Simulation summary

[DFT-r2SCAN] Li2ZnSi(0001) slab (space group P6_3/mmc), 16.3 Å film: surface energy = 0.41 J/m²
[DFT-r2SCAN] V2In(100) slab (space group I4/mmm), 4.7 Å film: surface energy = 2.02 J/m²